First-principles data

Crystal	Space group	Case	Functional	Remark	Result
dimerized Si(100) (2×1) precovered with one H per dimer atom and loaded with an additional 5.1 HF per nm²	-	recoil ejection of H from the surface, kick along the outward normal to the H atom, which has 1 H-Si bond to the surface and is outermost, 1.18 nm² cell at 0 K, one trajectory after a recoil of 4.345 eV	r2SCAN molecular dynamics	-	kinetic energy of H along the surface normal at t = 1.93 fs 3.44 eV; kinetic energy of H along the surface normal at t = 4.25 fs 1.94 eV; kinetic energy of H along the surface normal at t = 7.39 fs 0.89 eV; kinetic energy of H along the surface normal at t = 12.28 fs 0.41 eV; kinetic energy of H along the surface normal at t = 18.38 fs 0.24 eV
gaseous tetramethylsilane (SiMe4)	-	C atom (bonded to 3 H and Si; one of 4 alike), isolated molecule	CCSD(T) with a fixed core hole on r2SCAN+rVV10 geometries	-	C 1s binding energy shift relative to C bonded to 4 H in gas-phase CH4 -1.09 eV
tetragonal AlInP<sub>2</sub>	No. 115	Bi-on-Al substitution, dopant-favourable growth limit, (Δμ_Bi, Δμ_Al) = (0, -1.49) eV with respect to the elements	r2SCAN with HSE06 band edges	not checked against measurements	energy of formation for net charge +2 with the electron chemical potential at the VBM 0.24 eV; energy of formation for net charge +1 with the electron chemical potential at the VBM 0.56 eV; energy of formation for net charge 0 with the electron chemical potential at the VBM 1.47 eV; energy of formation for net charge -1 with the electron chemical potential at the VBM 3.76 eV; energy of formation for net charge -2 with the electron chemical potential at the VBM 6.33 eV; formation energy (E_F = E_g/2) 1.47 eV
polar orthorhombic (Pca21) Hf0.5Zr0.5O2 with La on 3.12% of the cation sites and F on 1.56% of the anion sites	-	stress-free, one quasi-random Zr16Hf15LaO63F cell, lowest unconstrained path found for polarization reversal in 32 formula units	r2SCAN+rVV10	-	volume per cation at the transition state 33.87 Å^3; calculated band gap (at the transition state) 4.6 eV
BN	F-43m	Si–C complex (SiB–CN), in its lowest form at each charge	r2SCAN	one charge would lose its carrier to a band; not checked against measurements	(+1/0) defect level above the top of the valence band -0.29 eV; ∂(ε(+1/0) − E_VBM)/∂P 0 meV/GPa; d[E_C − ε(+1/0)]/dP 3 meV/GPa
reaction Ru(EtCp)(dmpd)* → Ru(dmpd)* + (EtCp)* on Ru(10-15) precovered with 5.9 CO per nm²	-	1.69 nm² cell, dmpd: 2,4-dimethylpentadienyl	harmonic transition-state theory on optB88-vdW//rev-vdW-DF2	the same calculation in rev-vdW-DF2 missed its lab check on clean surfaces' barriers; any barrier to entering the layer is left out; no saddle was found on the path; may be too fast, as any rise to the separated fragments isn't counted	log10 of the reactive sticking probability at 300 °C, assuming no blocking by the layer 0.0
(101) surface of α-cristobalite SiO2 with 4.9 Q³ silanols per nm²	-	reaction O-H* + GeCl4 + H2O → O-GeCl3* + HCl + H2O (first ligand exchange), 1.63 nm² cell	RPBE//r2SCAN+rVV10	r2SCAN+rVV10 missed its lab check on barriers; a higher saddle may lie on the way; a lower path may exist	E(TS) − E(adsorbed reactants) 1.08 eV; relative energy of the TS (separated reactants = 0) 0.98 eV; reverse barrier from an intermediate 0.50 eV; overall energy barrier including desorption (largest rise from any state to a subsequent one) 1.08 eV
amorphous InGaZnO4 of low density (5.53 g/cm³)	-	O atom (neighbours Ga at 1.88 Å (which has 4 O), Ga at 1.89 Å (5 O), Ga at 1.93 Å (5 O)), defect-free, quenched sample 7, 1 eV broadening, energy scale calibrated to ZnO's measured peak	LAK with a full core hole on r2SCAN geometries	such values missed their lab check; a learned potential made the glass	photon energy at which the O K-edge absorption cross section first reaches 0.25 Mb 532.79 eV; normalized first moment of the O K-edge XAS spectrum over 528–548 eV 538.82 eV; location of the 1st of 2 maxima in the O K-edge absorption cross-section 534.8 eV; O K-edge absorption peak energy (2nd of 2 peaks) 539.2 eV
NbSi2	P6222	vacancy-mediated migration of Ag, on Nb's site, paired with a vacancy of Nb	r2SCAN	not checked against measurements	solute–vacancy binding energy (positive = attractive) 0.19 eV
outward hydrogen transport at the (100)-oriented tungsten surface	-	1.2 H atoms/nm², from its most stable site 2.15 to 4.3 Å deep to that up to 2.15 Å deep, no tunneling	rev-vdW-DF2 + harmonic transition-state theory	this method missed its lab check	log₁₀ rate constant (s⁻¹) at 200 °C 9.8; log₁₀ rate constant (s⁻¹) at 300 °C 10.4; log₁₀ rate constant (s⁻¹) at 400 °C 10.9
HfSiO4	I41/amd	vanadium (V, which isn't a vacancy) on Hf's site, charge -2, spin 3/2, about C2v symmetry, nucleus: V with 6 O at 2.12 to 2.22 Å, part of the defect and with the most spin	DD-PBE0 on HSE06 geometries	transition-metal guests' couplings missed their lab check; the orbital term is left out, and may be large	A_iso(⁵¹V) -158 MHz; axial anisotropy (A_∥ − A_iso)/2 of the ⁵¹V hyperfine tensor -4.35 MHz
GaN	-	As at an interstitial site (As_i), charge +3, no free-carrier scattering, 1e20 defects/cm³	PBEsol (partly with r2SCAN force constants) + T-matrix and Boltzmann transport	the same calculation in r2SCAN missed its lab check on dopants that give free carriers; the defect's scattering is probably a little low; rough, as an atom is too loosely held to be harmonic	κ_L (⊥ c, 300 K) 74.0 W/m-K; c-axis lattice thermal conductivity κ_L at 300 K 62.1 W/m-K
IrCl(CO)3* → Ir(CO)3* + Cl* on H-precovered Al/Ir-terminated IrAl(110) (7.8 H/nm²)	-	1.02 nm² cell	r2SCAN+rVV10//rev-vdW-DF2	the same calculation in rev-vdW-DF2 missed its lab check on clean surfaces' barriers	energy of the activated complex relative to the reactant in the gas phase -3.41 eV
amorphous InGaZnO_x (In/Ga/Zn molar ratio 5/1/6)	-	O atom (bonded to 1 In and 3 Zn; 3.00 Å from the defect) at an O vacancy holding one H (charge +1; as H on metal; the missing O was bonded to 4 Zn; nearest metals Zn at 1.9 Å, Zn at 1.9 Å, Zn at 1.9 Å, Zn at 2.2 Å and Ga at 3.4 Å)	r2SCAN	not checked against measurements; a learned potential made the glass; without the cell's charged background, about 0.2 eV higher per unit of positive charge; with the core hole its sign may differ	initial-state contribution to the O 1s binding energy shift from the average over O atoms in the defect-free film 0.12 eV; initial-state O 1s core-level binding energy shift relative to the same atom in the defect-free structure -0.10 eV
beta-Ga2O3	C2/m	Fe on Ga's site next to interstitial H, charge 0, spin 2, on the Ga site with 6 O at a mean 2.00 Å, about C1 symmetry, nucleus: Ga with 4 O at 1.81 to 1.86 Å, 3.38 Å from the atom with the most spin	r2SCAN on HSE06 geometries	-	⁶⁹Ga quadrupole coupling constant 16.5 MHz; net unpaired spin inside the atomic Voronoi polyhedron 0.006 electrons
HfSi2	Cmcm	free-standing [001] NW (diameter 0.58 nm), 6 atoms per repeat, as Hf2Si4	r2SCAN	-	mean change in bond length after relaxation, relative to the as-cut structure -1.1 %; maximum internuclear distance across the wire 4.2 angstrom
a regular Hf-O bond near the interface of HfO2/nitrided SiO2 on Si(001)	-	1.1 Å into the amorphous SiO2 from interface 2, the first interface of SiO2 with HfO2, total charge 0, reaction: Hf-O + HF → Hf-F + H-O	r2SCAN+rVV10	one path at one site in one model; may include a change elsewhere in the stack; not checked against measurements	IS energy referenced to the separated reactants, neutral site and gas-phase HF -0.56 eV; transition-state energy relative to the isolated neutral site and gas-phase HF 1.11 eV
(10-10)-cut slab of B4 (wurtzite, P63mc) GaN with 6 cationic layers and vacuum on both sides	-	2×1 cell, bare, doped with 1 Al for Ga per 33 Å² cell, dopants in the second cation layer	r2SCAN+rVV10	this method missed its lab check	ΔE_seg vs. mid-slab site (< 0 if segregation is favored) 0.000 eV per Al
α-Al2O3	R-3c	Mg on Al's site next to interstitial Cu, charge +1, spin 1/2, about C1 symmetry, nucleus: Cu with 6 O at 1.94 to 2.09 Å, 1 Mg at 2.20 Å and 1 Al at 2.26 Å, part of the defect and with the most spin	PBEsol on HSE06 geometries	transition-metal guests' couplings missed their lab check; much of the isotropic part may be the PAW potential's error; the orbital term is left out, and may be large	⁶³Cu isotropic hyperfine constant -193 MHz
adsorbate-free Pt(111) surface	-	ordered monolayer of the amine C4H11N (R-NH2 → RNH2*, R = butyl)	optB88-vdW on rev-vdW-DF2 geometries	not checked against measurements; a small difference, which magnifies errors	energy change per molecule added on taking the packing density from 3.75 to 4.28 per nm² (negative if energy is released) -0.7 eV; energy change per molecule added on taking the packing density from 4.28 to 5.00 per nm² (negative if energy is released) -1.1 eV
amorphous ternary oxide containing indium and zinc in a mole ratio of 1 to 3	-	In atom (with a share of the trapped electrons; neighbours O at 2.19, 2.22, 2.29 and 2.38 Å; nearest metal Zn at 2.82 Å; 2.88 Å from the defect) at interstitial H (charge -1; as a hydroxyl; nearest metals Zn at 2.4 Å, Zn at 2.7 Å, Zn at 2.7 Å, In at 2.8 Å and In at 2.9 Å)	r2SCAN	such values missed their lab check, which had only other elements; a learned potential made the glass; it may ionize in a larger cell; metals trap two of the electrons, and in HSE06 such forms are almost never as stable as charge +1; includes a lasting rearrangement of the glass; the sign means little, as η is near 1	C_Q (e²qQ/h) of ¹¹⁵In 124 MHz; quadrupolar asymmetry parameter η_Q 0.79
amorphous ternary oxide containing gallium and zinc in a mole ratio of 1 to 2	-	Ga atom (bonded to 4 O; 3.76 Å from the defect) at an O vacancy holding two H (charge 0; as two H on metals; the missing O was bonded to 4 Zn; nearest metals Zn at 1.6 Å, Zn at 1.8 Å, Zn at 2.3 Å, Zn at 2.6 Å and Zn at 3.4 Å)	HSE06 on r2SCAN geometries	such values missed their lab check; a learned potential made the glass	⁷¹Ga quadrupolar coupling constant C_Q 16.8 MHz
hydroxylated monoclinic ZrO2 (-111) with a bridging OH coverage of 4.5 per nm²	-	ordered monolayer of the silanetriol C8H20O3Si (O-H* + R-Si(OH)3 → O-Si(OH)2R* + H2O, R = octyl), 4.51 molecules per nm², 2 per cell	BEEF-vdW on rev-vdW-DF2 geometries	not checked against measurements; the silanes aren't cross-linked; includes a rearrangement of the surface	energy of reaction per attached molecule starting from the unfunctionalised substrate and the gas (negative if downhill) -1.03 eV
zinc blende AlN co-doped with 8.33% B and 8.33% Gd on the cation sites	-	stress-free, one quasi-random Al40B4Gd4N48 cell	PBEsol	not checked against measurements	energy difference from the wurtzite phase, E − E_wurtzite 44.2 meV per formula unit
cubic diamond (C)	-	C–B complex (C_i–B_C), charge 0, C1 but nearly Cs symmetry, local vibrational mode: the highest of 2, mainly a stretch of C-C	RPBE at r2SCAN's lattice	-	vibrational frequency in the harmonic approximation 2051 cm⁻¹
GaSb:S (F-43m, N_S = 5.5×10²⁰ cm⁻³, 3.12% of Sb sites)	-	periodic array of neutral dopants, at the undoped r2SCAN+rVV10 lattice, no spin-orbit coupling	TASK on r2SCAN geometries	the same calculation in HSE06 missed its lab check; the sampled k-points may miss some valleys	optical band gap widening (undoped host, same electron concentration, jellium background) 0.597 eV; optical mass of the pristine host at the same free-electron density with compensating jellium 0.175 mₑ; bare free-carrier plasmon energy of the impurity-free host with the same number of added electrons in jellium 2.08 eV
amorphous InGaZnO_x (In/Ga/Zn molar ratio 5/1/3)	-	O atom (neighbours Zn at 1.99 Å (which has 3 O), In at 2.13 Å (5 O), In at 2.25 Å (6 O), In at 2.41 Å (5 O); 2.51 Å from the defect) at an O vacancy (charge 0; the missing O was bonded to 2 In and 2 Zn; nearest metals Zn at 1.6 Å, Zn at 1.7 Å, In at 2.0 Å, In at 2.3 Å and Ga at 3.3 Å)	r2SCAN with half a core hole	such values missed their lab check; a learned potential made the glass; the structure isn't a minimum in HSE06	ΔE_onset (O K-edge XAS, relative to the same atom without the defect) -0.72 eV; E_centroid(with defect) − E_centroid(without defect) for the same atom's O K-edge absorption -0.33 eV
pre-reaction complex of the gas-phase protolysis ScBr3 + CH3CH(CH3)OH → Sc(CH3CH(CH3)O)Br2 + HBr	-	singlet	PBE0-D3(BJ)//ωB97X-D3(BJ)	not checked against measurements	relative enthalpy ΔH at 298 K (isolated reactants taken as zero) -151.7 kJ/mol
amorphous ternary oxide containing gallium and zinc in a mole ratio of 5 to 1	-	Ga atom (neighbours O at 1.83, 1.94, 1.98 and 2.20 Å; H at 1.55 Å; nearest metal Ga at 3.00 Å; 1.55 Å from the defect) at interstitial H (charge -1; as H on metal; nearest metals Ga at 1.5 Å, Ga at 2.4 Å, Ga at 2.6 Å, Ga at 3.0 Å and Ga at 3.1 Å)	LAK on r2SCAN geometries	such values missed their lab check; a learned potential made the glass; usually not the lowest form at this charge	⁷¹Ga quadrupolar coupling constant C_Q -23.5 MHz; quadrupolar asymmetry parameter η_Q 0.78
single Au adatom on the bare wurtzite ZnO(10-10) surface	-	-	transition-state theory on r2SCAN+rVV10	this method missed its lab check on barriers	rate constant k_hop(25 °C) per path, second easiest direction 470 s⁻¹; rate constant k_hop(100 °C) per path, second easiest direction 46000 s⁻¹; rate constant k_hop(250 °C) per path, second easiest direction 8.8e+06 s⁻¹; rate constant k_hop(400 °C) per path, second easiest direction 1.6e+08 s⁻¹
the reaction cyclo[CCH2CHCHCCH2CHCH]* + O* → cyclo[CCH2CHCHCCHCHCH]* + OH* on Rh(100)	-	-	harmonic transition-state theory on rev-vdW-DF2	this method missed its lab check on barriers; a lower path, on which other bonds change too, may exist	log10 of the forward rate constant in s⁻¹ at 200 °C, per site at unit coverages 3.0; log10 of the forward rate constant in s⁻¹ at 300 °C, per site at unit coverages 4.7; log10 of the forward rate constant in s⁻¹ at 400 °C, per site at unit coverages 5.9; log10(k_rev/s⁻¹) at 300 °C, per site at unit coverages 3.5
an N dangling bond (backed by two Si and one Ga) near the interface of Si3N4 on the polar faces of Al0.25Ga0.75N	-	1.4 Å into the amorphous Si3N4 from interface 1, the metal face, (0001), of Al0.25Ga0.75N against Si3N4, total charge 0, reaction: N-H → bare N + H on a nearby anion	r2SCAN	one path at one site in one model; a route with other bond changes is lower; not checked against measurements	forward reaction barrier 1.28 eV; E_a,rev 0.30 eV